When gaseous AlCl3(NH3) (name: amminetrichloroaluminium) is calculated with r2SCAN-D4//ωB97X-D3(BJ) (remark: not checked against measurements), the ionisation energy (vertical) is 10.21 eV, the adiabatic IP is 10.04 eV, the vertical first electron affinity is 0.21 eV, the AEA is 0.40 eV and the first VDE of the corresponding monoanion is 0.45 eV.

We ran ωB97M-V//ωB97X-D3(BJ) on gaseous SeCl(NCO) (name: chloro(isocyanato)selenium) (remark: not checked against measurements) and found that its ionisation energy (vertical) is 9.17 eV, its adiabatic IP is 8.99 eV, its vertical first electron affinity is 0.65 eV, its AEA is 2.29 eV and its first VDE of the corresponding monoanion is 3.88 eV.

We ran r2SCAN-D4//ωB97X-D3(BJ) on gaseous Ta(iPr)Cl4 (name: tetrachloro(isopropyl)tantalum) (remark: not checked against measurements) and found that its ionisation energy (vertical) is 9.55 eV, its adiabatic IP is 8.15 eV, its vertical first electron affinity is 1.69 eV, its AEA is 1.96 eV and its first VDE of the corresponding monoanion is 2.20 eV.

When gaseous SiF4(NMe3) (name: tetrafluoro(trimethylamine)silicon) is calculated with PBE0-D3(BJ)//ωB97X-D3(BJ) (remark: not checked against measurements), the ionisation energy (vertical) is 10.98 eV and the IE_ad (cation made up of loosely associated fragments) is 7.90 eV.

We ran ωB97M-V//ωB97X-D3(BJ) on gaseous GeHF2Cl (name: chlorodifluorogermane) and found that its ionisation energy (vertical) is 12.67 eV.

When gaseous Rh(CO)(CNMe) (name: carbonyl(methyl isocyanide)rhodium) is calculated with CCSD(T)//ωB97X-D3(BJ) (remark: not checked against measurements), the ionisation energy (vertical) is 6.93 eV, the vertical first electron affinity is 0.84 eV and the first VDE of the corresponding monoanion is 2.42 eV.

We ran ωB97M-V//ωB97X-D3(BJ) on gaseous SnCl3(OPh) (name: trichloro(phenoxo)tin) (remark: not checked against measurements) and found that its ionisation energy (vertical) is 8.82 eV, its adiabatic IP is 8.14 eV, its vertical first electron affinity is 1.08 eV, its AEA is 2.44 eV and its first VDE of the corresponding monoanion is 3.74 eV.

We ran B2GP-PLYP-D3(BJ)//ωB97X-D3(BJ) on gaseous NO2 (name: nitrogen dioxide) (remark: not checked against measurements) and found that its ionisation energy (vertical) is 11.11 eV, its adiabatic IP is 9.52 eV, its vertical first electron affinity is 1.21 eV and its first VDE of the corresponding monoanion is 2.71 eV.